## P21/c-HfO$_2$, clamped to the polar phase's (111) plane at +1% biaxial strain, in its own lowest orientation
DFT-PBEsol results
remark: not checked against measurements
energy relative to the polar orthorhombic Pca2_1 film: 18.1 meV per formula unit